DFT results

Crystal  Case  Functional  Remark  Result
fluorinated α-Al2O3(1-102), with 8.2 terminal F and 8.2 bridging F per nm²  Cl atom (in Cl3Hf; bonded to Hf; one of 3 alike) of reacted HfCl4 (split into Cl3Hf (on F) and Cl (on Al)), coverage 0.82 per nm²  PBEsol ΔSCF on r2SCAN+rVV10 geometries  not checked against measurements; the surface is metastable, as it has a lower form; other products may be lower  Cl 2p3/2 core-electron binding energy shift (ΔCEBE) relative to Cl bound to Hf in an isolated HfCl4 molecule 1.23 eV
bare Pd(111) slab  Cl atom (bonded to 3 Pd of the surface) of the adsorbed product of the step WCl5 → WCl4* + Cl*, surface coverage 0.95 nm⁻²  RPBE ΔSCF on r2SCAN+rVV10 geometries  not checked against measurements; the product may have lower forms  Cl 2p3/2 binding energy shift relative to Cl bonded to H in gas-phase HCl (work function of the adsorbate-free surface added) -4.26 eV
bare β-Ga2O3(010)  Cl atom (in Cl4Ta; bonded to Ta) of reacted TaCl5 (split into Cl4Ta (on Ga and O) and Cl (on Ga)), coverage 0.73 per nm²  HSE06 ΔSCF on r2SCAN+rVV10 geometries  not checked against measurements; the surface is metastable, as it has a lower form; other products may be lower  Cl 2p3/2 core-electron binding-energy shift relative to molecular TaCl5 in the gas phase, Cl bound to Ta, mean over 5 atoms -1.52 eV
bare Rh(111) slab  Cl atom (bonded to Mo, and to 2 Rh of the surface; one of 2 alike) of intact adsorbed MoCl5, surface coverage 1.01 nm⁻²  r2SCAN ΔSCF on r2SCAN+rVV10 geometries  not checked against measurements; includes a rearrangement of the slab  Cl 2p3/2 binding energy shift relative to Cl bonded to H in gas-phase HCl (work function of the adsorbate-free surface added) -3.67 eV; Cl 2p3/2 BE shift, initial-state part (adsorbate-free surface WF added, reference: Cl bonded to H in gas-phase HCl) 0.93 eV; Cl 2p3/2 BE shift due to final-state effects, referenced to Cl bound to H in HCl vapor (WF of the adsorbate-free surface added to the BE) -4.60 eV
bare monoclinic ZrO2(-111)  Cl atom (in Cl3Si; bonded to Si, and to Zr of the surface; Cl-Si 2.13 Å, Cl-surface Zr 3.11 Å) of the adsorbed product of the step SiCl3* → SiCl2* + Cl* (earlier: Si2Cl6 dissociates at its bond to SiCl3; SiCl3 = trichlorosilyl), coverage 0.75 per nm²  HSE06 ΔSCF on r2SCAN+rVV10 geometries  not checked against measurements; the product may have lower forms  Cl 2p3/2 core-electron binding energy shift (ΔCEBE) relative to Cl bound to Si in an isolated Si2Cl6 molecule -2.72 eV
clean CoSi2(111) surface with Si–Co–Si trilayer termination  Cl atom (bonded to Sn; one of 2 alike) of intact adsorbed SnCl4, surface coverage 0.91 nm⁻²  RPBE ΔSCF on r2SCAN+rVV10 geometries  not checked against measurements; partly dissociated, with a bond stretched by over 18%; at best metastable, as a reacted form is lower  Cl 2p3/2 binding energy shift relative to Cl bonded to Sn in gas-phase SnCl4 (work function of the adsorbate-free surface added) -3.06 eV
bare Cu(111) slab  Cl atom (bonded to Ta) of intact adsorbed TaCl5, surface coverage 1.14 nm⁻²  PBEsol ΔSCF on r2SCAN+rVV10 geometries  not checked against measurements; a charge-transfer final state, so the main line may lie higher  ΔEB(Cl 2p3/2) + Φ(adsorbate-free surface), relative to the average over 5 Cl bonded to Ta in gaseous TaCl5 -2.97 eV
bare Ni(111) slab  Cl atom (bonded to 3 Ni of the surface) of reacted MoO2Cl2 (split into ClMoO2 (on Ni) and Cl (on Ni)), surface coverage 1.20 nm⁻²  r2SCAN ΔSCF on r2SCAN+rVV10 geometries  not checked against measurements; other products may be lower  Cl 2p3/2 binding energy shift relative to Cl bonded to Mo in gas-phase MoO2Cl2 (work function of the adsorbate-free surface added) -3.00 eV; Cl 2p3/2 BE shift, initial-state part (adsorbate-free surface WF added, reference: Cl bonded to Mo in gas-phase MoO2Cl2) -0.08 eV; Cl 2p3/2 BE shift due to final-state effects, referenced to Cl bound to Mo in MoO2Cl2 vapor (WF of the adsorbate-free surface added to the BE) -2.92 eV
bare Ir(111) slab  Cl atom (in Cl4Mo; bonded to Mo, and to Ir of the surface; one of 3 alike) of the adsorbed product of the step MoCl5 → MoCl4* + Cl*, surface coverage 0.98 nm⁻²  r2SCAN ΔSCF on r2SCAN+rVV10 geometries  not checked against measurements; the product may have lower forms  Cl 2p3/2 binding energy shift relative to Cl bonded to H in gas-phase HCl (work function of the adsorbate-free surface added) -3.49 eV; Cl 2p3/2 BE shift, initial-state part (adsorbate-free surface WF added, reference: Cl bonded to H in gas-phase HCl) 0.84 eV; Cl 2p3/2 BE shift due to final-state effects, referenced to Cl bound to H in HCl vapor (WF of the adsorbate-free surface added to the BE) -4.33 eV
non-crystalline HfO2 carrying 6.7 fluorine atoms per nm² of surface  Cl atom (bonded to Hf, and to Hf of the surface) of intact adsorbed HfCl4, surface coverage 0.84 nm⁻²  r2SCAN ΔSCF on r2SCAN+rVV10 geometries  not checked against measurements; one small patch, and a learned potential made the glass; the surface is metastable, as it has a lower form; a bond of the surface opens  Cl 2p3/2 core-electron binding energy shift (ΔCEBE) relative to Cl bound to Hf in an isolated HfCl4 molecule -1.94 eV; initial-state contribution to the Cl 2p3/2 core-level shift relative to Cl bonded to Hf in gas-phase HfCl4 -0.81 eV; screening contribution to the Cl 2p3/2 binding energy shift with respect to Cl bound to Hf in gaseous HfCl4 -1.13 eV
bare amorphous InGaZnO4  Cl atom (bonded to Ta; Cl-Ta 2.26 Å; one of 2 alike) of intact adsorbed TaCl5, coverage 0.86 per nm²  HSE06 ΔSCF on r2SCAN+rVV10 geometries  not checked against measurements; one small patch, and a learned potential made the glass; partly dissociated, with a bond stretched by over 18%; a bond of the surface opens  Cl 2p3/2 core-electron binding-energy shift relative to molecular TaCl5 in the gas phase, Cl bound to Ta, mean over 5 atoms -0.60 eV
bare C54-TiSi2(001)  Cl atom (in Cl3W; bonded to W, and to Ti of the surface; one of 2 alike) of reacted WCl6 (split into Cl3W (on Si and Ti) and 3 × Cl (on Ti)), coverage 0.64 per nm²  PBEsol ΔSCF on r2SCAN+rVV10 geometries  not checked against measurements; the thin slab distorts; the surface is metastable, as it has a lower form; other products may be lower  Cl 2p3/2 binding energy shift relative to Cl bonded to W in gas-phase WCl6 (work function of the adsorbate-free surface added) -2.71 eV